First-principles data

| crystal | symmetry | functional | G_H [GPa] | isotropic Young's modulus in the Voigt–Reuss–Hill (VRH) scheme [GPa] | Hill-averaged Poisson ratio | polycrystalline longitudinal elastic wave velocity v_l [km/s] | polycrystalline transverse sound velocity [km/s] | elastic Debye temperature θ_D [K] |
|---|---|---|---|---|---|---|---|---|
| SrLaO4 | C2/m | SevenNet-l3i5 (machine-learned potential) | 24.15 | 63.43 | 0.313 | 4.295 | 2.241 | 291.9 |